First-principles data

Crystal	Space group	System	Method	Remark	Result
organosilicate glass (SiCOH) with one methyl group to each Si (modelled as Si22C22O33H66)	-	one triplet O2 molecule, at one cell's bottleneck, centred 1.19 Å from the nearest atom of the undisturbed glass, closest contact O to H 2.53 Å	PBE0-D3(BJ) on r2SCAN+rVV10 geometries	not checked against measurements; the glass is a bond-switching model; the search can miss sites where the gas takes an electron or reacts; what the saddle joins is unconfirmed; one of the path's saddles is unconfirmed, so the barrier may be too low; the top is approximate, as no saddle converged	energy barrier for permeation from the gas phase to the highest saddle point on the most favourable path through the glass 0.17 eV; bottleneck energy of the easiest diffusion path through the glass, relative to the most stable site 0.32 eV
SiO₂/Si(110) stack	-	Si atom (bonded to 4 Si at 2.34 to 2.35 Å; 2.6 Å from the defect's centre; 6.5 Å into the Si from the interface) at interstitial H (charge -1; 8.2 Å into the Si from the interface) in a stack	HSE06 ΔSCF	atoms' shifts narrowly missed their lab check; one small model of the interface; the frozen core made Si's shifts 12% too large in test molecules	Si 2p BE shift vs. the same atom without the defect -0.56 eV
free pair of neutral scandium and cobalt atoms	-	lowest electronic state found, classical scattering by the repulsive part of the potential, by centre-of-mass energy	scalar-relativistic r2SCAN	not checked against measurements	momentum transfer cross-section σmt at a collision energy of 100 eV 2.85 Å²; momentum transfer cross-section σmt at a collision energy of 300 eV 1.79 Å²; momentum transfer cross-section σmt at a collision energy of 1000 eV 0.992 Å²; momentum transfer cross-section σmt at a collision energy of 3000 eV 0.496 Å²
a-In-Zn-O (cation ratio In:Zn = 1:5)	-	Zn atom (neighbours O at 1.90, 1.91 and 1.93 Å; nearest metal Zn at 3.09 Å; 2.34 Å from the defect) at an O vacancy (charge +2; the missing O was bonded to 4 Zn; nearest metals Zn at 1.9 Å, Zn at 2.3 Å, Zn at 2.3 Å, Zn at 2.6 Å and Zn at 3.1 Å)	HSE06 on r2SCAN geometries	such values missed their lab check; a learned potential made the glass	⁶⁷Zn quadrupole coupling C_Q (eQV_zz/h) 52.2 MHz; ηQ 0.29
bond cleavage in isolated TeH(SiH₃)⁻ giving TeH + SiH₃⁻	-	-	ωB97M-V//ωB97X-D3(BJ)	not checked against measurements	D(0 K) 1.24 eV
AuAl2	Fm-3m	interstitial C, most stable site, C next to 4 Al and 1 Au	r2SCAN	rough, from a coarse k-mesh	relaxation volume 8.6 Å^3
the gas-phase dissociation AlMe3(SMe2) → AlMe2(SMe2) + CH3	-	-	PBE0-D3(BJ)//ωB97X-D3(BJ)	not checked against measurements	BDE at 0 K 3.43 eV
gaseous Ti(NH2)4	-	name: tetraamidotitanium	binary-encounter-Bethe (BEB) theory on Hartree-Fock orbitals with an ωB97M-V threshold	not checked against measurements; Hartree-Fock's electronic state may differ from DFT's	Maxwell-averaged electron ionisation rate coefficient ⟨σv⟩ at Te = 2 eV 5.4e-16 m³/s; Maxwell-averaged electron ionisation rate coefficient ⟨σv⟩ at Te = 3 eV 3.7e-15 m³/s; Maxwell-averaged electron ionisation rate coefficient ⟨σv⟩ at Te = 5 eV 2.1e-14 m³/s; Maxwell-averaged electron ionisation rate coefficient ⟨σv⟩ at Te = 10 eV 1e-13 m³/s
solid Zn(C11H25NPSe)2 (C11H25NPSe has SMILES CC(C)N=P([Se-])(C(C)(C)C)C(C)(C)C)	-	molecular crystal, space group P21	rev-vdW-DF2	this method missed its lab check on differences between like compounds; this functional's sublimation energies depend on the pseudopotentials	static-lattice sublimation energy 152.8 kJ/mol; enthalpy of sublimation at 298 K 150.6 kJ/mol; E_coh (relative to isolated molecules at the in-crystal geometry) 156.0 kJ/mol; negative of the monomer deformation energy in the crystal (−E_def) -3.2 kJ/mol
a-In-Zn-O (cation ratio In:Zn = 1:3)	-	O atom (neighbours Zn at 1.91 Å (which has 4 O), Zn at 1.98 Å (4 O), Zn at 1.99 Å (5 O), Zn at 2.05 Å (5 O); 3.42 Å from the defect) at an O vacancy (charge +1; the missing O was bonded to 1 In and 3 Zn; nearest metals Zn at 1.9 Å, Zn at 1.9 Å, Zn at 2.5 Å, In at 2.6 Å and In at 3.3 Å)	LAK on r2SCAN geometries	not checked against measurements; a learned potential made the glass; it may ionize in a larger cell; this form is never the stable one in HSE06	contact hyperfine parameter for O-17 -34.8 MHz; principal ¹⁷O hyperfine coupling constant of smallest magnitude -28.8 MHz; principal value of A(¹⁷O) with the second-largest magnitude -28.9 MHz; principal value of A(¹⁷O) with the largest magnitude -46.8 MHz
InGaZnO₄ in the amorphous phase	-	Ga atom (with a share of the trapped electrons; neighbours O at 1.87, 1.93, 1.97 and 2.28 Å; nearest metal Ga at 2.51 Å; 1.59 Å from the defect) at an O vacancy (charge 0; the missing O was bonded to 1 In and 2 Ga; nearest metals Ga at 1.6 Å, Ga at 1.8 Å, In at 2.3 Å, Zn at 2.9 Å and Zn at 3.0 Å)	LAK ΔSCF on r2SCAN geometries	not checked against measurements; a learned potential made the glass	ΔEB(Ga 2p) with respect to the pristine-film Ga average -0.40 eV
gas-phase silylation Ni(CH2CHCH2)Cp + SiH4 → Ni(CH2CHCH2)(SiH3) + CpH	-	-	ωB97M-V//ωB97X-D3(BJ)	not checked against measurements	enthalpy change of the reaction at 298 K 164.2 kJ/mol; reaction Gibbs energy ΔrG at 100 °C and 1 bar 145.3 kJ/mol; reaction Gibbs energy ΔrG at 200 °C and 1 bar 140.0 kJ/mol; reaction Gibbs energy ΔrG at 300 °C and 1 bar 134.8 kJ/mol; reaction Gibbs energy ΔrG at 400 °C and 1 bar 129.5 kJ/mol
Ge dangling bond back-bonded to three Ge atoms near the HfO₂/Ge(001) interface	-	0.4 Å into the Ge from interface 1, the upper (001) face of Ge against HfO2	HISS	one site in one model; a nearby site is lower; a lower state of another sort isn't counted; the same calculation in HSE06 failed its lab check on Si and SiC	effective U for charge state 0 0.45 eV
wurtzite AlN alloyed with B at 2.08% of the cation sites	-	stress-free, one quasi-random Al47BN48 cell, uniform polarization reversal through the layered hexagonal structure	r2SCAN+rVV10	-	Psp (half the switching charge along c) 136.0 μC cm⁻²; anion switching displacement relative to the cations (mean) 1.174 Å; effective charge per anion over the polarization reversal path -2.97 e
amorphous Si₃N₄, surface groups: 4.3 NH₂/nm² + 4.3 NH/nm²	-	reaction [C6H4N3]* + Hf(NMe2)4 → NMe2* + [C6H4N3]Hf(NMe2)3 (Hf(NMe2)4 = tetrakis(dimethylamido)hafnium) at a full inhibitor layer of benzotriazole (bound by benzotriazole + NH2* → C6H4N3* + NH3; 3.4 per nm²), less one molecule per cell,, 1.16 nm² cell, gas at 10 Pa	transition-state theory on HSE06-D3(BJ)//r2SCAN+rVV10	not checked against measurements; from a constrained structure, not a true saddle; its edge-sharing tetrahedra may be unusually reactive; one patch of a glass that a learned potential made; the slab has a lower form; the top may be a constrained point on the way into the layer; with estimated vibrations	log10 of the net rate per site in s⁻¹ at 150 °C, ignoring competing reactions -17.8; log10 of the net rate per site in s⁻¹ at 250 °C, ignoring competing reactions -15.7; log10 of the net rate per site in s⁻¹ at 350 °C, ignoring competing reactions -14.3
amorphous SiO2 with 4.1 OH per nm²	-	Si atom (in C3H9OSi; bonded to O and 2 C, and to O of the surface) of the adsorbed product of the step O-H* + SiMe3(OMe) → O-SiMe2(OMe)* + CH4, coverage 0.69 per nm²	r2SCAN+rVV10	one small patch, and a learned potential made the glass; the surface is metastable, as it has a lower form; the product may have lower forms	length of the Si–O bond 1.67 Å; shortest Si–C bond 1.84 Å; length of the longest silicon–carbon bond 1.85 Å; Si–O bond length to the surface 1.64 Å; vertical distance above the highest heavy atom of the adsorbate-free surface 0.8 Å
H at an O vacancy site in amorphous Ga Zn oxide with Ga and Zn in the atomic ratio 1:2	-	charge -1, with H bonded to Zn at 1.66 Å, Zn at 1.69 Å, and 2.63 Å from the nearest O	r2SCAN	a learned potential made the glass; this method's wavenumbers just missed their lab check	highest harmonic wavenumber of H 1593 cm-1; net Bader charge of H -0.44 e
InAs (indium monoarsenide)	F-43m, no. 216	1/2[1-10](111) slip, in the shuffle set, with 10×10²⁰ free electrons per cm³	r2SCAN	not checked against measurements	γus (normal and lateral relaxation) 559 mJ/m²; position of the unstable stacking fault as a fraction of the slip vector (normal and lateral relaxation) 0.5
Be₂Re	P6₃/mmc, no. 194	-	r2SCAN	not checked against measurements	Re s contribution to the projected density of states at the Fermi level 2 %; Re-p fraction of the projected DOS at the Fermi energy 2 %; Re d-orbital share of the PDOS at EF 75 %; Be s contribution to the projected density of states at the Fermi level 6 %; Be-p fraction of the projected DOS at the Fermi energy 14 %
antipolar orthorhombic (Pbca) Hf0.5Zr0.5O2 with Nd on 12.5% of the cation sites and compensating vacancies on 3.12% of the O sites	-	stress-free, one quasi-random Hf14Zr14Nd4O62 cell	HSE06 on r2SCAN+rVV10 geometries	not checked against measurements; 4f levels left out	theoretical band gap (counting any defect levels) 5.24 eV
Zn-substituted wurtzite AlN, 6.25% on cation sites, with 2.08% of N sites vacant to compensate	-	stress-free, one quasi-random Al45Zn3N47 cell	LDA	the same calculation in r2SCAN+rVV10 missed its lab check	electromechanical coupling factor kt² 8.8 %
dissociation of adsorbed CNH₂ into adsorbed NH₂ and adsorbed C on the Si-terminated (112) surface of tetragonal WSi₂	-	-	optB88-vdW//rev-vdW-DF2	not checked against measurements; the surface itself rearranges	reaction energy at infinite separation of the adsorbed species -0.58 eV
diamond cubic elemental silicon	-	substitutional cadmium dopant (CdSi), in its lowest form at each charge	HSE06	the spin is unsure	lowest eigenvalue of the elastic dipole tensor in charge state 0 (positive for lattice expansion) 3.9 eV; median of the three elastic dipole tensor eigenvalues for the defect with charge 0 (positive when the crystal tends to expand) 3.9 eV; largest eigenvalue of the defect force-dipole tensor at charge 0 (positive when the defect expands the lattice) 11.7 eV
the second transition state in the aqueous oxidation of the Si-H bond of SiH(GeH3)F-H (a cluster model of SiGe) by HO2⁻	-	3 further explicit waters, etchant at 1 mol/L, multistep oxidation; at this point: H-O forms, Si-H breaks, O-O breaks and H transfer	B3LYP-D4/C-PCM	-	distance between the central Si and the leaving H 1.615 Å; magnitude of the unstable-mode frequency 691 cm-1
pristine Mo(110)	-	Cl atom (bonded to 3 Mo of the surface) of reacted MoO2Cl2 (split into ClMo (on Mo), 2 × O (on Mo) and Cl (on Mo)), coverage 0.89 per nm²	r2SCAN+rVV10	other products may be lower	closest Cl–Mo contact distance to the surface 2.52 Å; max. Cl-Mo bond length (adsorbate-substrate) 2.57 Å; vertical distance above the highest heavy atom of the adsorbate-free surface 2.0 Å
amorphous In-Ga-Zn-O (In:Ga:Zn = 3:1:1)	-	O atom (bonded to 1 In, 1 Ga and 2 Zn; 2.99 Å from the defect) at an O vacancy holding two H (charge 0; as two H on metals; the missing O was bonded to 3 In; nearest metals In at 2.0 Å, In at 2.2 Å, In at 2.5 Å, Zn at 2.6 Å and In at 3.6 Å)	LAK on r2SCAN geometries	such values missed their lab check; a learned potential made the glass	C_Q (e²qQ/h) of ¹⁷O -3.18 MHz
Ir(MeCp)(cod) adsorbed on Ir(111) precovered with 0.6 (MeCp) per nm²	-	1.61 nm² cell, cod: 1,5-cyclooctadiene	r2SCAN+rVV10//rev-vdW-DF2	the same calculation in rev-vdW-DF2 missed its lab check on clean surfaces	energy of adsorption (negative = exothermic) -1.46 eV
c-boron monoarsenide	-	sodium replacing boron (NaB)	HSE06	-	ε(-2/-1) − Ev 1.46 eV; Ec − ε(-2/-1) 0.37 eV
the reaction Co(CO)3* → Co(CO)2* + CO* on Co(0001)	-	-	rev-vdW-DF2	this method puts whole depositions too far uphill; a ligand is bound by another atom than usual	reaction energy at infinite separation of the adsorbed species -0.14 eV
SnCuZr	Pnma, no. 62	r2SCAN structure, axes b < a < c	LAK	-	G/A (ballistic) across (111) 0.341 ×10¹⁵ S/m²
bare W(110) surface	-	reaction HfCp(NMe2)3 → C11H22HfN3* + H* (by C-H scission; HfCp(NMe2)3 = (cyclopentadienyl)tris(dimethylamido)hafnium) at a full inhibitor layer of butanethiol (bound by BuSH → C4H9* + S* + ½ H2; 2.7 per nm²), 1.48 nm² cell	r2SCAN+rVV10	an unconfirmed saddle; the inhibitors move aside, over an unknown barrier	C–H distance between the reacting atoms in the transition state 1.60 Å; H–W distance between the reacting atoms in the transition state 1.82 Å; C–W distance between the reacting atoms in the transition state 2.32 Å
gaseous CrOBr⁺	-	triplet, cation of: bromooxochromium	ωB97X-D3(BJ)	a ground state's spin is unsure	ω_1 (harmonic, 3 modes in ascending order) 159 cm-1; ω_2 (harmonic, 3 modes in ascending order) 408 cm-1; ω_3 (harmonic, 3 modes in ascending order) 1167 cm-1